Computed values

At the LAK on r²SCAN geometries level, an O atom (bonded to 3 In; 3.78 Å from the defect) at interstitial H (charge -1; as H on metal; nearest metals In at 1.8 Å, In at 1.8 Å, Ga at 2.7 Å, Ga at 3.1 Å and In at 3.2 Å) in glassy InGaZnO₄ (remark: such values missed their lab check; a learned potential made the glass; usually not the lowest form at this charge) shows a ¹⁷O quadrupolar coupling constant C_Q of 4.70 MHz.